Task: estimate the r2SCAN result for Ba₂Ni₃ [P3̄m1, #164].
Answer: cell volume per atom 27.8 Å3/atom